BaGe₇As₁₀P₂ (space group P-1)
functional: HSE06 hybrid DFT
remark: doubtful: it includes the strain energy of another functional's geometry
alloy formation enthalpy from the R-3 parent compounds BaGe₇P₁₂ and BaGe₇As₁₂: 5.879 meV atom⁻¹